GFN1-xTB (tight binding) gives Ir7Cd (Fm-3m) (on the lattice of Ir7Ga) a vL (polycrystal) of 4.598 km s⁻¹, a speed of sound (shear waves, polycrystal) of 2.488 km s⁻¹ and a Debye temperature ΘD from the average sound velocity of 339.0 K.
DFT (LDA) predicts that C15 ZrCo2 (+1% biaxial strain in the (001) plane) has a mean density of states in a window of roughly ±0.2 eV centred on EF of 1.284 states/eV per atom.
WC predicts that CoAu5In2Bi2 (P3m1) has a calculated band gap Eg of 0.00 eV.
WC predicts that SrLiAs (P6_3/mmc) has a formation energy per atom of -1.14 eV per atom.